r2SCAN gives NaZn13 (Fm-3c, #226) a distance between nearest zinc atoms of 2.53 Å and a minimum Na–Zn interatomic distance of 3.51 Å. r2SCAN predicts that CaIr6In6 (Immm, #71) has a minimum Ir–In interatomic distance of 2.74 Å and a minimum Ca–In interatomic distance of 3.01 Å. r2SCAN gives Ti3CuO (Cmcm, #63) a minimum Ti–O interatomic distance of 2.08 Å and a minimum Ti–Cu interatomic distance of 2.57 Å. r2SCAN predicts that Pd4AuIn3 (P4/mmm, #123) has a minimum Pd–In interatomic distance of 2.78 Å and a minimum Pd–Au interatomic distance of 2.83 Å. r2SCAN predicts that Sc2Mg3 (P4/mmm) has a distance between nearest magnesium atoms of 3.09 Å and a minimum Sc–Mg interatomic distance of 3.09 Å. r2SCAN+rVV10 predicts that Ba3Sr3As4P2 (P-62m, #189) has a distance between nearest phosphorus atoms of 2.31 Å, a distance between nearest arsenic atoms of 2.49 Å, a minimum Sr–As interatomic distance of 3.18 Å and a minimum Ba–P interatomic distance of 3.20 Å. r2SCAN gives Ti4Ru3Cu (Pmmm, #47) a minimum Ti–Ru interatomic distance of 2.64 Å and a minimum Ti–Cu interatomic distance of 2.65 Å. r2SCAN gives Mn3N (P6_322, #182) a minimum Mn–N interatomic distance of 1.99 Å. r2SCAN predicts that Ba2Al6O11 (Pnnm, #58) has a minimum Al–O interatomic distance of 1.74 Å and a minimum Ba–O interatomic distance of 2.59 Å. r2SCAN+rVV10 predicts that K2Sn2S3 (I213) has a minimum Sn–S interatomic distance of 2.56 Å and a minimum K–S interatomic distance of 3.11 Å. r2SCAN gives CsCl-type LaZn a minimum La–Zn interatomic distance of 3.25 Å. r2SCAN+U gives NaSrPuCl6 (P-31c, #163) a minimum Pu–Cl interatomic distance of 2.74 Å, a minimum Na–Cl interatomic distance of 2.79 Å and a minimum Sr–Cl interatomic distance of 2.92 Å.